First-principles data

Compound; Symmetry; Case; Functional; Remark; Eigenvalue of A(²⁹Si) closest to zero [MHz]; Median-magnitude eigenvalue of A(²⁹Si) [MHz]; ²⁹Si A-tensor eigenvalue of greatest magnitude [MHz]
4H-carborundum; P63mc; Mg-B pair (Mg_Si–B_Si), 4H polytype, charge 0, spin 3/2, on the quasi-cubic site of Si and the quasi-cubic site of Si, about C1 symmetry, nucleus: Si with 4 C at 1.88 to 1.90 Å, 1.88 Å from the atom with the most spin; hybrid DFT (HSE06); "the ground state is unsure; the isotropic part lacks core polarization"; 11.3; 12.2; 12.5
diamond cubic elemental silicon; Fd-3m; Te-Ga pair (Te_Si–Ga_Si), charge 0, spin 1/2, about C3v symmetry, nucleus: Si with 3 Si at 2.33 to 2.34 Å and 1 Te at 2.62 Å, with the most spin, mean of 3 alike; hybrid DFT (HSE06); "the cell is far too small for this state; sensitive to the k-mesh; the isotropic part lacks core polarization"; -1.38; -1.53; -25.1